DFT results

formula, symmetry, theory, result
Ba4Ti11O26, "P1, triclinic", r²SCAN, me* 3.40 mₑ
Cs4Y3PaS8, "R-3m, rhombohedral", r2SCAN+rVV10, average Bader charge of Cs 0.75 e; average Bader charge of Y 2.00 e; average Bader charge of Pa 2.16 e; average Bader charge of S -1.39 e
CsSrAs, Pnma, r2SCAN+rVV10 shifted to the HSE06 gap, calculated blueshift of the absorption onset from the bandgap 0.16 eV; direct absorption onset at α = 10 μm⁻¹ 2.83 eV; coefficient of direct absorption for 589 nm light 0.00 per μm; limiting efficiency of a 0.5-micrometre-thick solar cell based on the direct absorption spectrum 14.2 %
Na4AgCu3F12, "Im-3, cubic", r2SCAN+U, Cu-site field-gradient asymmetry parameter 0.12; absolute value of eQV_zz/h at the copper nucleus 85.6 MHz; highest pure quadrupole resonance frequency of copper 42.9 MHz; principal component of the electric field gradient at the fluorine site 12.3 ×10²¹ V/m²; F-site field-gradient asymmetry parameter 0.03
CoTeSe, "P3m1, trigonal", r2SCAN+rVV10, L* (CIELAB colour) 78; a* (CIELAB colour) -2; colour coordinate b* 2; chroma C* 3
MnPd11, "Immm, orthorhombic", r²SCAN, volume per atom 14.9 Å³/atom
Ba2MgIn2As4, "C2/m, monoclinic", r2SCAN+rVV10, principal component of the electric field gradient at the barium site -2.62 ×10²¹ V/m²; Ba-site field-gradient asymmetry parameter 0.37; absolute value of eQV_zz/h at the barium nucleus 14.9 MHz; highest pure quadrupole resonance frequency of barium 7.64 MHz; principal component of the electric field gradient at the magnesium site 2.90 ×10²¹ V/m²; Mg-site field-gradient asymmetry parameter 0.07
HfZn2Ga2, "Cmcm, orthorhombic", r²SCAN, density of states at the Fermi level 0.28 per eV per atom
NbPt14Zn, "P4/mmm, tetragonal", r²SCAN, imaginary part of the interband dielectric function at 0.5 eV 147; imaginary part of the interband dielectric function at 0.75 eV 80; imaginary part of the interband dielectric function at 1 eV 53; imaginary part of the interband dielectric function at 1.25 eV 44; imaginary part of the interband dielectric function at 1.5 eV 55; imaginary part of the interband dielectric function at 2 eV 34
NbMnAs2, "Pnma, orthorhombic", r²SCAN, average Bader charge of Nb 1.22 e; average Bader charge of Mn 0.69 e; average Bader charge of As -0.95 e
HfTi2Nb, "P4/mmm, tetragonal", r²SCAN, DOS at EF with SOC 0.93 per eV per atom; cohesive energy with SOC 5.39 eV atom⁻¹
TeSe, "Pmmn, orthorhombic", r2SCAN+rVV10, Fermi-level DOS projected onto Te 5s orbitals (per eV per Te atom) 0.011; Fermi-level DOS projected onto Te 5p orbitals (per eV per Te atom) 0.17; Fermi-level DOS projected onto Se 4p orbitals (per eV per Se atom) 0.10
Li4VI6F, "Cm, monoclinic", r2SCAN+U+rVV10, volume per atom 29.2 Å³/atom
Ba2NiPt3Sb4, "P-4m2, tetragonal", r²SCAN, volume per atom 23.9 Å³/atom
Ti3Pd12Ag, "P4/mmm, tetragonal", r²SCAN, bare intraband plasma frequency ħω_p 3.59 eV; lowest of the three principal unscreened plasma energies 2.59 eV; energy of the lowest plasmon mode 8.68 eV; plasmonic figure of merit −ε′/ε″ at 633 nm 0.14; solar absorptance of an opaque sample 37 %; fraction of daylight transmitted by a 10-nm-thick film 12 %
Y7FeI12, "R-3, rhombohedral", r2SCAN+rVV10, average Bader volume of Y 17.4 Å³; average Bader volume of Fe 33.6 Å³; average Bader volume of I 47.4 Å³